Computed values

Se4SnV, 2D sheet, uniaxial strain of +1% in the sheet plane, transverse to the shortest primitive vector by DFT (PBEsol) (remark: doubtful) → magnetic moment per atom 0.1 μ_B/atom
NiAu (C2/m), -3% biaxial strain in the (100) plane by DFT-LDA → magnetic moment per atom 0.1 μ_B/atom
Co2NiPt (Cmmm) by DFT-LDA → magnetic moment per atom 1.1 μ_B/atom
Ni5Pt (Cmmm), under uniaxial strain of +2% in the [001] direction, other dimensions fixed by DFT (PBE) → magnetic moment per atom 0.6 μ_B/atom
cubic bismuth ferrite by DFT (PBEsol) → magnetic moment per atom 0.5 μ_B/atom; vs measured: BiFeO3 (perovskite): saturation moment per atom = 0.01 μB (in a saturating field, 5 K, weak ferromagnetism of canted antiferromagnet, epitaxial film, SQUID magnetometry)
AgCo2Sn (Pmm2) by DFT-LDA → magnetic moment per atom 0.5 μ_B/atom
Mn6IrPtN2 (P4/mmm) by DFT-LDA (remark: doubtful) → magnetic moment per atom 1.2 μ_B/atom
SbTe4V, 2D sheet, +3% in-plane uniaxial strain perpendicular to the shortest lattice vector, other dimensions fixed by DFT (PBEsol) → magnetic moment per atom 0.2 μ_B/atom